DFT results

[MACE-MPA-0 (machine-learned potential)] rhombohedral Pd₃InSn₂Sb₆ (space group No. 148): elastic tensor component C44 = 17.01 GPa, ν (Hill average) = 0.382, longitudinal wave velocity of the polycrystalline aggregate = 3.383 km/s, transverse elastic wave velocity in the polycrystal = 1.479 km/s, elastic Debye temperature θD = 169.5 K